crystal & method & remark & result \\
\hline
CuGaO2 with 25% CuScO2, doped with 10^20.45 cm⁻³ Na, grown at 1100 °C with anion share 1 and copper share 1 & our DFT code (r2SCAN) & - & log10 hole carrier concentration (cm-3) 20.22; log10 of the compensating charge density in cm⁻³ 16.68; log₁₀ solid solubility (cm⁻³) 20.38; dopant supersaturation 0.0228 eV \\
Al-doped 4H-SiC (10^20 cm⁻³) grown at 2200 °C with an anion share of 1 & VASP (PBEsol) & - & log10 hole carrier concentration (cm-3) 19.40; thermal ionisation energy of the acceptor 0.160 eV; log10 of the compensating charge density in cm⁻³ 15.8; dopant supersaturation -0.695 eV \\
GaAs:Zn (N_Zn = 10^18 cm⁻³, T_growth = 650 °C, anion share = 0.3) & our DFT code (r2SCAN) & - & log10 hole carrier concentration (cm-3) 17.94; dopant supersaturation -0.831 eV \\
WS2, doped with 10^20.61 cm⁻³ Nb, grown at 1100 °C with anion share 0.9 & our DFT code (r2SCAN) & - & log10 hole carrier concentration (cm-3) 20.61; dopant supersaturation -0.199 eV \\
aluminum-doped 4H-SiC with a doping concentration of 10^17.5 cm⁻³, grown at 1950 °C, an anion share of 0.5 and a hydrogen pressure of 10^−1 bar & our DFT code (r2SCAN) & hydrogen from H2 or its compound with the anion, whichever gives it the lower chemical potential & log10 hole carrier concentration (cm-3) 17.09; thermal ionisation energy of the acceptor 0.160 eV; log10 of the compensating charge density in cm⁻³ 13.42; dopant supersaturation -1.90 eV \\
magnesium-doped GaAs containing 50 mol% GaP, with a dopant concentration of 10^18.3 cm⁻³, after growth in 10^−1 bar of hydrogen at 1000 °C and anion share 0.9 followed by annealing at 550 °C & our DFT code (r2SCAN) & - & log10 hole carrier concentration (cm-3) 18.22; thermal ionisation energy of the acceptor 0.0300 eV; log10 of the compensating charge density in cm⁻³ 16.04; log₁₀ solid solubility (cm⁻³) 19.39; dopant supersaturation -0.469 eV \\
1200 °C-grown Si with 10^18/cm³ Al doping & VASP (PBEsol with hybrid band edges) & - & log10 hole carrier concentration (cm-3) 17.93; thermal ionisation energy of the acceptor 0.0327 eV; dopant supersaturation -0.581 eV \\
phosphorus-doped ZnTe containing 20 mol% CdTe, with a dopant concentration of 10^19.33 cm⁻³, grown at 800 °C and anion share 0.65 & VASP (PBEsol with hybrid band edges) & - & log10 hole carrier concentration (cm-3) 19.33; thermal ionisation energy of the acceptor 0.0457 eV; log10 of the compensating charge density in cm⁻³ 17.18; dopant supersaturation 0.427 eV \\